Calculated properties

r²SCAN, from the optical spectrum run on Hf3CBi (space group Cmcm, orthorhombic) finished: ħω_p (Drude) = 3.24 eV
PBEsol, from the optical spectrum run on intermetallic Sr5Au4 (space group P2_1/c, monoclinic), wavelength: 633, thickness: 10 finished: ħω_p (Drude) = 2.53 eV
PBEsol, from the optical spectrum run on lithium nickel zinc silicide Li6NiZn2Si3 (space group Imm2, orthorhombic), wavelength: 555, thickness: 10 finished: ħω_p (Drude) = 5.15 eV
r²SCAN, from the optical spectrum run on KCu2S2 (space group I4/mmm) finished: ħω_p (Drude) = 2.55 eV
PBEsol, from the optical spectrum run on intermetallic PtInAl (space group R-3m, rhombohedral), wavelength: 633, thickness: 10 finished: ħω_p (Drude) = 7.49 eV
r²SCAN, from the optical spectrum run on magnesium tungsten boride MgWB4 (space group P6/mmm, hexagonal) finished: ħω_p (Drude) = 5.18 eV
r²SCAN, from the optical spectrum run on YNiGa2 (space group Cmcm) finished: ħω_p (Drude) = 5.00 eV
r²SCAN+rVV10, from the optical spectrum run on SbBr2 (space group I4/mcm) finished: ħω_p (Drude) = 2.83 eV